Calculated properties

formula, space group, functional, remark, magnetic moment [μB per atom]
CaAl2(PO4)2F2, #5, r²SCAN+U, -, 0.00
YCuS2, P63/mmc, DFT (r2SCAN), -, 0.00
LaSeI, #59, DFT (r2SCAN), -, 0.00
HfTe, #129, DFT (r2SCAN), -, 0.00
Fe5Ge, #164, DFT (r2SCAN), -, 2.15
NiV2O6 (nickel(II) metavanadate), #14, r²SCAN+U, -, 0.00
AlVO4 (aluminium orthovanadate), #2, DFT (r2SCAN), -, 0.00
Tm4HgS2, #63, DFT (r2SCAN), 4f moments left out, 0.00
TlLaTe4, #125, r²SCAN+rVV10, -, 0.00
Na2SiO3 (disodium metasilicate), #36, HSEsol, -, 0.00
La4GeAsTe2, #10, DFT (r2SCAN), -, 0.00
SrHf4N6, #63, r²SCAN+rVV10, -, 0.00